Calculated properties

rev-vdW-DF2 gives cyclo[CCCHCHCCHCHCH] adsorbed on Rh(100) (remark: this method missed its lab check) a ΔEf [CH4(g)/H2(g) reference] of 8.05 eV.
r2SCAN meta-GGA predicts that an O vacancy near the interface of HfO2 on GaN(0001) (4.7 Å into the amorphous HfO2 from interface 2, the N face, (000-1), of GaN against HfO2, at a site bonded to 3 Hf, Fermi level at the VBM of GaN, against O2 molecules) (remark: one site in one model; not converged with the cell's size; a lower structure may be missing; not checked against measurements) has a formation energy, charge state +2 of 0.69 eV.
optB88-vdW//rev-vdW-DF2 gives adsorbed SiH3SiHSiH3 on the Si-terminated (111) surface of C54-phase TiSi2 at a CH3CH(CH3)O precoverage of 4.4 nm⁻² (A = 1.36 nm²) (remark: the same calculation in rev-vdW-DF2 missed its lab check on clean surfaces; the surface itself rearranges; an adsorbed state may be short-lived; the layer has a lower arrangement that the search missed; the search may have missed a lower arrangement of the layer) a ΔEf [SiH4(g)/H2(g) reference] of 1.47 eV and a ΔE_ads relative to the clean surface (positive = weaker adsorption) of 2.17 eV.
r2SCAN meta-GGA gives interstitially incorporated C close to where the SiO2 film meets the 4H-SiC(1-100) substrate (0.9 Å into the 4H-SiC from interface 1, bonded to 3 C at charge +2, bonded to 3 C + 1 Si at charge -2, Fermi level at the VBM of 4H-SiC, against graphite) (remark: one site in one model; includes a wider rearrangement of the stack; the defect moves or rebonds away from this site; not checked against measurements) a formation energy, charge state +1 of 1.98 eV, a formation energy, charge state 0 of 3.21 eV, a formation energy, charge state -1 of 5.70 eV and a formation energy, charge state -2 of 8.73 eV.
r2SCAN+rVV10//rev-vdW-DF2 gives the CHCHCC/Ir(100) adsorption system (remark: the same calculation in rev-vdW-DF2 missed its lab check) a ΔEf [CH4(g)/H2(g) reference] of 3.93 eV.
HISS predicts that B interstitial near the amorphous Al2O3/amorphous InGaZn4O7 interface (1.2 Å into the amorphous InGaZn4O7 from interface 1, bonded to 3 O at charge +3, bonded to 3 O at charge +1, Fermi level at the VBM of amorphous InGaZn4O7, against α-rhombohedral B) (remark: one site in one model; not converged with the cell's size; its depth differs with its charge; not checked against measurements) has a formation energy, charge state +3 of -10.94 eV and a formation energy, charge state +2 of -5.30 eV.
RPBE//rev-vdW-DF2 predicts that the SiH2CH3 adsorbate on the silicon-terminated (110) face of Mo3Si already covered by 17.7 additional silicon atoms per square nanometer (A = 1.35 nm²) (remark: the same calculation in rev-vdW-DF2 missed its lab check on clean surfaces; the search may have missed a lower arrangement of the layer) has a ΔEf (vs. CH4(g), SiH4(g), H2(g)) of 0.20 eV and a ΔE_ads relative to the clean surface (positive = weaker adsorption) of 0.60 eV.
r2SCAN+rVV10//rev-vdW-DF2 predicts that Al(CH3)2 surface species on a NiAl(100) slab with aluminum termination (remark: the same calculation in rev-vdW-DF2 missed its lab check) has a reaction energy of formation from solid aluminum, gaseous CH4 and gaseous H2 of 0.02 eV.
r2SCAN+rVV10//rev-vdW-DF2 predicts that adsorbed MoI on the Mo–Si-terminated t-MoSi2(110) surface (t = tetragonal) (remark: the same calculation in rev-vdW-DF2 missed its lab check) has a reaction energy of formation from solid molybdenum, gaseous HI and gaseous H2 of -0.49 eV.
rev-vdW-DF2 predicts that an adsorbed Ti atom on the Al-terminated Al3Ti(110) surface precovered with 5.7 Al(CH3)/nm² (A = 1.4 nm²) (remark: this method missed its lab check on clean surfaces; the layer rearranges into a lower form than its reference; the search may have missed a lower arrangement of the layer) has an E_f vs. bulk Ti of -0.20 eV and a ΔE_ads relative to the clean surface (positive = weaker adsorption) of -1.00 eV.
r2SCAN+rVV10//rev-vdW-DF2 predicts that SiH2I adsorbed at Ni/Si-terminated NiSi(111) with 1.9 nm⁻² of pre-adsorbed Me-amd (1.54 nm² cell, Me-amd: N,N'-dimethylacetamidinate) (remark: the same calculation in rev-vdW-DF2 missed its lab check on clean surfaces; the layer rearranges into a higher form than its reference, and a lower one may exist; the search may have missed a lower arrangement of the layer) has a ΔEf (vs. SiH4(g), HI(g), H2(g)) of -1.99 eV.
optB88-vdW//rev-vdW-DF2 predicts that SiBrI2 surface species on a Mo5Si3(110) slab with silicon termination (remark: the same calculation in rev-vdW-DF2 missed its lab check) has a ΔE_form (ref. HBr(g), SiH4(g), HI(g), H2(g)) of -3.91 eV.
DD-PBE0 predicts that the Cl dopant at the O site of amorphous Ga-Zn-O with cation ratio Ga:Zn = 5:1 (O site, d(Ga–O) = 1.85, 1.85, 1.89 Å in the defect-free cell, EF = E_CBM, chemical potentials from ½Cl2 and ½O2) (remark: a learned potential made the glass; not checked against measurements; one site in one model; a lower form of another sort isn't counted) has a formation energy of the defect in the +1 charge state of 4.40 eV.
optB88-vdW//rev-vdW-DF2 predicts that CCO adsorbed on Al/Ru-terminated RuAl(110) (remark: the same calculation in rev-vdW-DF2 missed its lab check) has a ΔEf (vs. CH4(g), H2O(g), H2(g)) of 2.81 eV.
rev-vdW-DF2 predicts that CCOH adsorbed on Al/Cu-terminated η2-CuAl(001) (axes b < c < a) (remark: this method missed its lab check) has a ΔEf (vs. CH4(g), H2O(g), H2(g)) of 3.57 eV.
HSE06 hybrid DFT gives O vacancy in the vicinity of the a-Al2O3/a-HfO2 interface (5.5 Å from interface 1 on the amorphous HfO2 side, bonded to 3 Hf atoms, EF at the valence-band top of amorphous HfO2, relative to molecular O2) (remark: one site in one model; not converged with the cell's size; a lower structure may be missing; not checked against measurements) a formation energy, charge state +2 of -2.49 eV.
rev-vdW-DF2 gives atomic H adsorbed on Al/Rh-terminated RhAl(110) precovered with 8.9 O per nm² (1.01 nm² cell) (remark: this method missed its lab check on clean surfaces; the surface itself rearranges; may include a further rebuilding of the surface) an E_form (ref. H2(g)) of -0.27 eV and a ΔE_ads relative to the clean surface (positive = weaker adsorption) of 0.22 eV.
RPBE//rev-vdW-DF2 predicts that AlH(N(CH3)3) adsorbed on Al-terminated D023-ZrAl3(110) (remark: the same calculation in rev-vdW-DF2 missed its lab check) has a ΔEf [Al(s), CH4(g), NH3(g), H2(g) reference] of 2.84 eV.
HSE06 hybrid DFT predicts that interstitial Si near the interface of SiO2 on Si(001) (model 3) (1.0 Å into the amorphous SiO2 from interface 1, bonded to 3 O at charge +2, bonded to 1 H + 3 Si at charge 0, Fermi level at the VBM of Si, against Si) (remark: one site in one model; not checked against measurements) has a formation energy, charge state +2 of 2.56 eV.
HISS gives In replacing P near the interface of Al2O3 on In-terminated InP(001) (4.7 Å into the InP from interface 2, the lower cation-terminated (001) face of InP against Al2O3, at a site bonded to 4 In, Fermi level at the VBM of InP, against tetragonal In and black P) (remark: one site in one model; a hybrid's energy for a metal is a doubtful reference; not checked against measurements) a formation energy, charge state +2 of 1.50 eV, a formation energy, charge state +1 of 2.23 eV, a formation energy, charge state 0 of 2.86 eV, a formation energy, charge state -1 of 3.95 eV and a formation energy, charge state -2 of 5.54 eV.
r2SCAN meta-GGA predicts that Ga replacing As near the interface between a HfO2 overlayer and GaAs(110) (5.2 Å into the GaAs from interface 1, the upper (110) face of GaAs against HfO2, at a site bonded to 4 Ga, Fermi level at the VBM of GaAs, against α-Ga and grey As) (remark: one site in one model; its depth differs with its charge; not checked against measurements) has a formation energy, charge state +2 of 2.94 eV.
HISS predicts that O vacancy in the vicinity of the a-Al2O3/a-ZrO2 interface (interface 1, depth 4.1 Å into a-Al2O3, first shell of 3 Al, Fermi energy at the a-ZrO2 VBM, molecular O2 as reference) (remark: one site in one model; a nearby site is lower; a lower state of another sort isn't counted; a lower structure may be missing; not checked against measurements) has a formation energy, charge state +2 of -2.62 eV.
r2SCAN meta-GGA gives oxygen interstitial defect in a-In-Ga-O, In/Ga = 1/1 (at a site where it rests at charge 0 as a peroxide ion, with O bonded to Ga at 1.89 Å, In at 2.21 Å, and O bonded to In at 2.15 Å, Ga at 2.27 Å, In at 2.37 Å, Fermi level at the conduction band minimum, against ½O2) (remark: a learned potential made the glass; not checked against measurements, and a related check on crystals missed; a single hole may be bound too weakly; one site in one model) a formation energy of the defect in the -1 charge state of 0.01 eV.
r2SCAN meta-GGA gives oxygen vacancy in amorphous mixed In–Si oxide, metal ratio In:Si = 5:1 (averaged over sites, EF = CBM, ½O2 reference) (remark: a learned potential made the glass; not checked against measurements; some of its traps are shallow in r2SCAN, and may ionise in a larger cell) a formation energy of the defect in the 0 charge state of 3.98 eV.
RPBE//rev-vdW-DF2 predicts that HCOO on (CH3)3CN-precovered Mo(110) (2.9 (CH3)3CN/nm²) (A = 1.75 nm²) (remark: the same calculation in rev-vdW-DF2 missed its lab check on clean surfaces) has a ΔEf (vs. H2O(g), CH4(g), H2(g)) of 1.55 eV.
HISS gives an extra hydrogen atom in an interstitial position near the boundary between HfO2 (amorphous) and WS2 (monolayer) (6.0 Å into the amorphous HfO2 from interface 1, bonded to 1 O at charge +1, bonded to 2 Hf at charge -1, Fermi level at the VBM of monolayer WS2, against H2 molecules) (remark: one site in one model; not checked against measurements) a formation energy, charge state 0 of 2.60 eV and a formation energy, charge state -1 of 3.63 eV.
RPBE//rev-vdW-DF2 predicts that SiH2CH3 on Si-terminated NbSi2(10-12) with 7.8 preadsorbed CH3O per nm² (A = 1.53 nm²) (remark: the same calculation in rev-vdW-DF2 missed its lab check on clean surfaces; the surface itself rearranges; an adsorbed state may be short-lived) has a ΔEf (vs. CH4(g), SiH4(g), H2(g)) of 1.88 eV and a ΔE_ads relative to the clean surface (positive = weaker adsorption) of 1.96 eV.
HSE06 hybrid DFT predicts that C interstitial near the amorphous SiO2/amorphous InGaZnO4 interface (1.4 Å into the amorphous InGaZnO4 from interface 2, bonded to 1 Ga + 2 O at charge +2, bonded to 2 O + 1 Zn at charge 0, Fermi level at the VBM of amorphous InGaZnO4, against graphite) (remark: one site in one model; not converged with the cell's size; not checked against measurements) has a formation energy, charge state +2 of -2.60 eV.
r2SCAN+rVV10//rev-vdW-DF2 predicts that Al(C2H5)(dmap) adsorbed on Al-terminated Ni2Al3(10-11) (dmap: 1-dimethylamino-2-propoxide) (remark: the same calculation in rev-vdW-DF2 missed its lab check) has a formation energy (reference states: Al(s), CH4(g), H2O(g), NH3(g), H2(g)) of 3.33 eV.
optB88-vdW//rev-vdW-DF2 gives atomic N adsorbed on Ru(0001) precovered with 1.3 cod per nm² (1.59 nm² cell, cod: 1,5-cyclooctadiene) (remark: the same calculation in rev-vdW-DF2 missed its lab check on clean surfaces) a ΔEf [NH3(g)/H2(g) reference] of -0.46 eV.
HSE06 hybrid DFT gives O interstitial near the amorphous Al2O3/amorphous SiO2 interface (0.5 Å into the amorphous Al2O3 from interface 2, bonded to 1 O + 1 Si at charge +1, bonded to 1 Al + 1 Si at charge -2, Fermi level at the VBM of amorphous Al2O3, against O2 molecules) (remark: one site in one model; the defect moves or rebonds away from this site; not checked against measurements) a formation energy, charge state -1 of 3.08 eV and a formation energy, charge state -2 of 5.20 eV.
RPBE//rev-vdW-DF2 predicts that SiH2Cl adsorbed on Si-terminated NiSi2(111) precovered with 1.7 PF3 per nm² (1.15 nm² cell) (remark: the same calculation in rev-vdW-DF2 missed its lab check on clean surfaces; an adsorbed state may be short-lived) has a ΔEf (vs. SiH4(g), HCl(g), H2(g)) of -1.07 eV and a ΔE_ads relative to the clean surface (positive = weaker adsorption) of -0.11 eV.